{"formula": "Sb2SeTe2", "case": "neutral V_Te in a sheet, periodic cell with 35 atoms", "xc": "LAK", "remark": "doubtful", "E_vac − E_CBM [eV]": 4.05}
{"formula": "monoclinic ordered In0.5Al0.5N", "sg": "Cm", "case": "neutral H_i, 32-atom supercell, +1% in-plane biaxial strain, (10-10)-oriented in the ordered crystal's frame, pure-element reservoirs", "xc": "PBE+rVV10L", "remark": "doubtful: it includes the strain energy of another functional's geometry", "formation energy [eV]": 1.43}
{"formula": "rhombohedral MnBi2Te4", "sg": "R-3m", "xc": "PBE+D3(BJ)", "remark": "doubtful: the gap is so narrow that the bands may be inverted", "harmonic average of the effective mass of holes over crystal directions [m_0]": 0.076}
{"formula": "trigonal SrZn2AsSb (11-20)", "sg": "P3m1", "case": "8.7 Å thin film", "xc": "DFT (PBE)", "E_vac − E_VBM [eV]": 3.82}
{"formula": "C49 titanium disilicide (001)", "sg": "Cmcm", "case": "5.3 Å thin film", "xc": "r2SCAN meta-GGA", "remark": "doubtful: it includes the strain energy of another functional's geometry", "γ_surf [J m⁻²]": 1.78}
{"formula": "orthorhombic Al4TaNb3O16", "sg": "Immm", "xc": "mBJ", "theoretical largest gap near E_F [eV]": 2.483, "theoretical ε(lowest unoccupied) − ε(highest occupied) [eV]": 2.483}
{"formula": "hexagonal MoPI", "sg": "P6_3mc", "case": "ultrathin sheet, 1L nanosheet", "xc": "r2SCAN meta-GGA", "N(E) within ~0.2 eV of E_F [states/eV per atom]": 1.122}
{"formula": "monoclinic TiMoAl6", "sg": "C2/m", "case": "vanadium atom occupying a molybdenum lattice site, 1 out of 6", "xc": "DFT (PBEsol)", "substitutional energy [eV]": 0.13}